First-principles data

crystal & symmetry & functional & result \\
\hline
tetragonal CuGeAs2 & I-42d, #122 & HSE06 & calculated band gap 0.0 eV \\
Co2WAl & P4/mmm & r2SCAN & log moment slope with log volume 3.56; hydrostatic bulk modulus 181 GPa \\
Sr2CaNi9 & R-3m & r2SCAN & shear modulus 41.9 GPa; Young's modulus 110 GPa; Poisson ratio 0.32; density 6.86 g/cm³; hydrostatic bulk modulus 102 GPa; universal anisotropy index 0.29 \\
tetragonal Bi2IrTi4 & I4/mcm, #140 & r2SCAN & formation energy -0.5 eV/atom \\
NiIr & C2/m & r2SCAN & interband ε2 (0.5 eV) 138; interband ε2 (0.75 eV) 115; interband ε2 (1 eV) 96; interband ε2 (1.25 eV) 75; interband ε2 (1.5 eV) 61; interband ε2 (2 eV) 33 \\
IrHBr4 & C2/c & r²SCAN+rVV10 & field gradient Vzz (H) 0.42 ×10²¹ V/m²; field gradient's asymmetry (H) 0.08; quadrupole coupling size (H) 0.029 MHz; highest NQR line (H) 0.022 MHz \\
orthorhombic TaCr2BiO8 & Cmmm, #65 & r²SCAN+U & magnetic moment 0.0 μB/atom \\
monoclinic Sr3Ge2As4 & C2/c, #15 & r2SCAN & r2SCAN gap without the coupling 0.93 eV \\
hexagonal Ti4GePN2 & P-6m2, #187 & r2SCAN & bulk modulus 190 GPa \\
SrMg3Ir & Pm-3m & r2SCAN & nearest neighbours (Mg–Ir) 2.53 Å; nearest neighbours (Sr–Mg) 3.58 Å \\
Ag3TaS4 & P-43m & r²SCAN+rVV10 & calculated band gap 2.0 eV \\
C22H26CuF6N6O2Si & P-1 & r²SCAN+rVV10 & magnetisation 0.020 T \\
half-Heusler BiIrHf & - & r2SCAN & electrons per atom (filled shells, Bi 6p) 3.5; band centre from the Fermi level (filled shells, Bi 6p) -3.72 eV \\
Ag2Zn8Al3 & P2/m & r2SCAN & wavelength (dip in reflectance) 580 nm; reflectance (dip in reflectance) 76 % \\
tetragonal Al2GaAuCa & I4mm, #107 & r2SCAN & electrons per atom (filled shells, Al 3p) 2.3; band centre from the Fermi level (filled shells, Al 3p) -3.61 eV \\
monoclinic NpHF6 & C2/m, #12 & r²SCAN+rVV10 & magnetisation 0.22 T \\